Calculated properties

transition-state theory on optB88-vdW//r2SCAN+rVV10 predicts that isopropoxodimethylaluminium adsorbed on a full inhibitor layer of (dimethylamino)trimethylsilane (bound by SiMe3(NMe2) + H* → SiC3H9* + C2H7N; 2.7 per nm²) on amorphous Al$_{2}$O$_{3}$ with 7.2 OH/nm² (1.11 nm² supercell, gas pressure 10 Pa) (remark: not checked against measurements; one patch of a glass that a learned potential made; the slab has a lower form; with estimated vibrations) has a log10(equilibrium coverage) of the molecularly adsorbed species at 250 °C, as a fraction of sites and with reactions neglected of -6.3.

CCSD(T)//PBE0-D3(BJ) predicts that the gas-phase reaction VCl4 + HF → VFCl3 + HCl (remark: not checked against measurements) has a reaction enthalpy ΔH$_{r}$ at T = 298 K of -3.1 kJ/mol.

optB88-vdW//PBE0-D3(BJ) predicts that the gas-phase reaction Al(CH3)2Cp → Al(CH2)Cp + CH4 (remark: not checked against measurements) has a reaction enthalpy Δ$_{r}$H at T = 298 K of 215.1 kJ/mol.

r2SCAN with a full core hole gives an O atom (neighbours Zn at 1.88 Å (which has 4 O), In at 2.13 Å (5 O), In at 2.26 Å (6 O), In at 2.48 Å (6 O)) in amorphous mixed oxide of indium, gallium and zinc in the atomic proportions 1:1:2 (no defects, quench #2, broadening = 1 eV, energy calibrated to expt. ZnO peak) (remark: such values missed their lab check; a learned potential made the glass) an O K-edge onset energy (σ = 0.25 Mb) of 531.24 eV, a centroid energy of the O K-edge absorption spectrum between 528 and 548 eV of 538.37 eV, a location of the 1st of 4 maxima in the O K-edge absorption cross-section of 533.0 eV, an O K-edge XAS peak position (peak 2 of 4) of 538.8 eV, an O K-edge absorption peak energy (3rd of 4 peaks) of 542.0 eV and a X-ray absorption peak energy E$_{p}$ (O K edge, 4th of 4 peaks) of 545.6 eV.

DFT-r2SCAN predicts that an O atom (bonded to 4 Ga; to 3 Ga without the defect; 2.72 Å from the defect) at an O vacancy holding one H (charge +1; as H on metal; the missing O was bonded to 3 Ga; nearest metals Ga at 1.7 Å, Ga at 1.8 Å, Ga at 2.4 Å, Ga at 3.0 Å and Ga at 3.1 Å) in a-Ga$_{2}$O$_{3}$ (remark: such values missed their lab check; a learned potential made the glass; includes a lasting rearrangement of the glass) has a ¹⁷O NMR quadrupolar coupling parameter C_Q of 3.20 MHz and a quadrupole asymmetry parameter η of 0.72.

DFT-HSE06 predicts that an N atom (bonded to 1 Si at 1.69 Å and 3 Hf at 2.05 to 2.65 Å; 0.4 Å into the amorphous SiO2 from the SiO2/HfO2 interface nearest the channel's lower face) in a stack of HfO$_{2}$/nitrided-SiO$_{2}$ gate stack on Si(001) (remark: one small model of the interface) has an IAO partial charge on N in the ground state of -1.03 e.

HSE06 on r2SCAN+rVV10 geometries gives ZrO$_{2}$, tetragonal, S.G. P42/nmc, 6.25% of cation sites occupied by Ge (coherent with the (001) plane of the polar phase at -2% biaxial strain, in its own most stable orientation, one SQS supercell (Zr$_{30}$Ge$_{2}$O$_{64}$)) (remark: not checked against measurements) an E$_{HOMO}$ − E$_{HOMO}$(polar Pca2_1 film), anion-aligned of -0.14 eV and a conduction-band-minimum shift from the polar Pca21 film's value, anion-aligned of 0.32 eV.

rev-vdW-DF2 gives the band of the O-H stretch of OH bonded to Hf (one mode per cell) at the reacting site after the step O-HfCl3* + H2O → O-HfCl2(OH)* + HCl (earlier: HfCl4 binds at O-H and loses Cl as HCl) on (101) surface of α-cristobalite SiO$_{2}$ with 4.9 Q³ silanols/nm² (computational cell 1.6 nm² in area) (remark: the product may have lower forms) an average length of the stretching bonds of 0.973 angstrom.

ωB97M-V/SMD//B3LYP-D4 with no outer waters gives the aqueous half-reaction [CrO2(OH)2] + 2 H2O + 3 H⁺ + 3 e⁻ ⇌ [Cr(OH)3(H2O)3] (remark: this method missed its lab check; the method's mean absolute error on like measurements is 0.49 V) a standard reduction potential vs. SHE of 1.33 V.

DFT-HSE06 predicts that Ti on W's site beside O on Se's site in free-standing monolayer 2H-WSe2 (remark: such sites, shapes and spins missed their lab check) has a Bader charge of the O atom in charge state -1 of -1.20 e, a total spin magnetization for charge state -2 of 0.0 μ_B, a d$_{min}$(Ti–O) in charge state -2 of 2.02 angstrom, a Bader charge of the Ti atom in charge state -2 of 1.68 e, a d$_{min}$(O–Ti) in charge state -2 of 2.02 angstrom and a Bader charge of the O atom in charge state -2 of -1.20 e.

rev-vdW-DF2 gives Al(Me-amd)Cl2(ads) → AlCl2(ads) + Me-amd(ads) on NiAl(110) (Al/Ni-terminated) (Me-amd: N,N'-dimethylacetamidinate) (remark: this method puts whole depositions too far uphill) a reaction energy with each species adsorbed separately of 0.39 eV.

optB88-vdW//rev-vdW-DF2 gives AlH$_{2}$(N(CH$_{3}$)$_{3}$)* → AlH(N(CH$_{3}$)$_{3}$)* + H* on Al/Rh-terminated RhAl(110) (remark: this method puts whole depositions too far uphill) a reaction energy with each species adsorbed separately of 0.01 eV.

harmonic transition-state theory on rev-vdW-DF2 gives the reaction Si2H6* + Cl* → SiH3SiH2* + HCl* on Si-terminated ZrSi2(021) (axes c < a < b) (remark: this method missed its lab check on barriers) a log10 of the backward rate constant in site⁻¹ s⁻¹ at 300 °C and unit coverages of 5.6.

r2SCAN+rVV10 predicts that the etch step *WOCl2 + *Cl → WOCl3(g) (the W is an adatom, and takes Cl from the terrace) on (110) surface of tungsten carrying 0.9 Cl per nm² on the terrace (periodic surface cell, 1.13 nm² in area) (remark: not checked against measurements; the open-shell product is less sure) has a reaction energy to the separated products of 5.98 eV, a reaction energy of the product desorption step of 5.00 eV and a desorption energy of the gaseous product relative to its most stable adsorbed state found of 5.21 eV.

rev-vdW-DF2 predicts that adsorbed CH$_{3}$CH(CH$_{3}$)CH$_{3}$ on Al-terminated θ-CuAl$_{2}$(001) has a C–C bond length in the adsorbate of 1.53 angstrom.

transition-state theory on RPBE//r2SCAN+rVV10 predicts that the etch step (*Si)SiCl3 + HCl(g) → *SiH + SiCl4(g) (HCl breaking the last Si-Si back bond) on Si(111) with a full layer of H, one on each top Si atom (periodic surface cell, 1.15 nm² in area) (remark: r2SCAN+rVV10 missed its lab check on barriers) has a log10 r (r in s⁻¹ per free site) from the gas phase at 1 Torr, 25 °C of -35.9, a log10 r (r in s⁻¹ per free site) from the gas phase at 1 Torr, 250 °C of -19.4 and a log10 r (r in s⁻¹ per free site) from the gas phase at 1 Torr, 600 °C of -10.4.